DFT results

[HSEsol] Sr₂₄Hf₃TcO₃₂ (strontium hafnium technetium oxide) [Pm3̄m, No. 221]: average volume per atom = 16.7 Å³/atom
[r2SCANh] Ca24Ti3GeO32 [Pm-3m]: theoretical band gap including spin-orbit coupling = 4.94 eV, theoretical density = 3.38 g/cm³, E_hull (compound itself excluded from the hull) = 28 meV/atom
[r2SCAN+rVV10] Nd3GeTe2 [Fddd]: theoretical density = 6.86 g/cm³, E_hull (compound itself excluded from the hull) = -24 meV/atom, electronic density of states at the Fermi level N(EF) = 0.35 per eV per atom
[HSE] PrZnSbO [P4/nmm] (remark: 4f levels left out): theoretical VBM–CBM gap = 0.78 eV